{"compound": "Ni3Pd3FeMn", "space_group": "Pmm2", "method": "PBEsol", "computed energy gap [eV]": 0.0}
{"compound": "Al3Ta2Sc2", "space_group": "P6/mmm", "method": "PET-OMat-S (machine-learned potential)", "lowest optical-branch frequency at the BZ center (negative for an imaginary mode) [cm^-1]": 100.3}
{"compound": "ordered Cd0.5Zn0.5Te", "space_group": "R3m", "method": "PET-MAD-S 1.6 (machine-learned potential)", "volume [Å^3/atom]": 32}
{"compound": "KH2PO3Te", "space_group": "Cm", "method": "SevenNet-l3i5+D3(BJ) (machine-learned potential)", "lowest optical-branch frequency at the BZ center (negative for an imaginary mode) [cm^-1]": 64.75}